[AM05+U] TiV2NbO8 (Pmmm, #47): total magnetic moment per atom = 0.2 μB per atom
[DFT-LDA] fcc Co: total magnetic moment per atom = 1.5 μB per atom; vs observed: saturation moment per atom = 1.7 μB (close-packed cubic)
[r2SCAN meta-GGA] CoBrCl, freestanding sheet, strained +1.5% along both in-plane axes: total magnetic moment per atom = 1.0 μB per atom
[DFT (PBEsol)] CuCo2Ni3 (C2/m): total magnetic moment per atom = 0.8 μB per atom
[revPBE] NiSnO2Cl2, freestanding sheet, uniaxial strain of +1.5% parallel to the shortest primitive vector: total magnetic moment per atom = 0.3 μB per atom
[optB86b-vdW] VC (Fm-3m, #225), at the lattice parameters of TaC: total magnetic moment per atom = 0.0 μB per atom
[PBE+D3(BJ)] NbMo2ReS8 (P-6m2, #187), -2.25% (0001) biaxial strain, out-of-plane dimension fixed: total magnetic moment per atom = 0.0 μB per atom
[DFT (PBE)] ordered NbZr0.5Ti0.5O4 (Pmm2, #25): total magnetic moment per atom = 0.0 μB per atom
[DFT (PBE)] Ni4SiGeO8 (F-43m), -1.5% biaxial strain in the (001) plane: total magnetic moment per atom = 0.6 μB per atom
[r2SCAN meta-GGA] LaSc2RuO6 (R3, #146): total magnetic moment per atom = 0.1 μB per atom
[HSE06 hybrid DFT] CoS2 (Pa-3): total magnetic moment per atom = 0.3 μB per atom; vs observed: saturation moment per atom = 0.28 μB (pyrite)
[DFT (PBE)] CoNiAl (I4mm, #107), +1.5% [110] uniaxial strain: total magnetic moment per atom = 0.4 μB per atom